Compound  Space group  Case  Method  Result
ordered NbTe₀.₅Se₁.₅  P3m1  -  HSE06  computed band gap 0.0 eV
LaGa2Al  Ama2  -  r2SCAN  absorption cross section per unit volume of a small sphere in water from 400 to 700 nm 14 μm²/μm³; absorption cross section per unit volume of a small sphere in water from 700 to 1350 nm 3.2 μm²/μm³
monoclinic GeO₂  -  -  r2SCAN  CBM effective mass 0.26 m₀
C₂₄H₁₆O₄  C2  -  r2SCAN  r2SCAN band gap before spin-orbit correction 2.52 eV
IrCoNbMg  F-43m  -  r2SCAN  nearest-neighbour Mg–Co distance 2.68 Å; nearest-neighbour Mg–Ir distance 2.68 Å; nearest-neighbour Nb–Co distance 2.68 Å
SnCaBa  P6₃mc  119Sn Mössbauer spectrum  r2SCAN  Sn Mössbauer isomer shift with respect to CaSnO₃ or SnO₂ 1.82 mm/s; Sn quadrupole splitting -0.73 mm/s; Sn-site Vzz 8.76 ×10²¹ V/m²; EFG asymmetry (Sn) 0.00
VPbLiCl₆  P312  -  r²SCAN+U  absolute value of eQV_zz/h at the chlorine nucleus 19.7 MHz; highest-frequency Cl NQR line 10.4 MHz
AlRuCoSi  Pmmm  -  r2SCAN  ħω_p 3.67 eV; root-mean-square Fermi velocity 5.16 ×10⁵ m/s; ρ0λ product 22.4 ×10⁻¹⁶ Ω m²; lowest plasma frequency ωp 3.05 eV; largest intraband plasma frequency 4.24 eV; ρ0λ along the best axis 18.4 ×10⁻¹⁶ Ω m²
Au₂Cu₅Pd₂  C2/m  -  r2SCAN  formation energy -0.1 eV atom⁻¹
ZrTiSnC  P-3m1  -  r2SCAN  average Bader charge of Zr 1.55 e; average Bader charge of Ti 1.50 e; average Bader charge of Sn -0.91 e; average Bader charge of C -2.14 e
Al₂Ni₄Zr₃  C2/m  -  r2SCAN  average QTAIM atomic volume of Zr 14.9 Å³; average QTAIM atomic volume of Ni 19.3 Å³; average QTAIM atomic volume of Al 9.2 Å³
Sc2O2Se  P-3m1  -  r2SCAN  distance to the convex hull 11 meV per atom; cohesive energy Ec 6.47 eV atom⁻¹; calculated density 4.66 g/cc
Na7In3Se8  P-1  -  r²SCAN+rVV10  average QTAIM atomic volume of Na 10.0 Å³; average QTAIM atomic volume of In 20.6 Å³; average QTAIM atomic volume of Se 41.6 Å³
Li₂Na₂P₂S₆  C2/m  -  r2SCAN  average volume per atom 21 Å³ per atom
RhLa₂Ge  Amm2  -  r2SCAN  ħω_p 3.11 eV; root-mean-square Fermi velocity 3.15 ×10⁵ m/s; ρ0λ product 17.3 ×10⁻¹⁶ Ω m²; lowest plasma frequency ωp 2.13 eV; largest intraband plasma frequency 3.52 eV; ρ0λ along the best axis 13.5 ×10⁻¹⁶ Ω m²
CoFeTi₂Sb₂  P-4m2  -  r2SCAN  size of the spin moment per titanium atom with spin-orbit interaction included 0.46 Bohr magnetons; size of the spin moment per iron atom with spin-orbit interaction included 1.84 Bohr magnetons